First-principles data

1. wurtzite GaN, gallium-site boron next to a nitrogen interstitial, charge 0, spin 1/2, about Cs symmetry, nucleus: Ga with 4 N at 1.91 to 1.95 Å, 3.64 Å from the atom with the most spin, mean of 2 alike: r2SCAN on HSE06 geometries (remark: the isotropic part lacks core polarization; in a test radical the isotropic part was over 25% off the all-electron value) ⁶⁹Ga isotropic hyperfine coupling 14.0 MHz, Ga-69 dipolar hyperfine constant A_dip (A∥ = A_iso + 2A_dip) 1.19 MHz
2. β-Ga₂O₃ [C2/m, #12], gallium-site tungsten, charge +2, spin 1/2, on the Ga site with 6 O at a mean 2.00 Å, about Cs symmetry, nucleus: Ga with 4 O at 1.81 to 1.93 Å, 3.4 Å from the atom with the most spin: HSE06 (remark: the isotropic part lacks core polarization) ⁶⁹Ga isotropic hyperfine coupling 5.20 MHz, Ga-69 dipolar hyperfine constant A_dip (A∥ = A_iso + 2A_dip) 0.41 MHz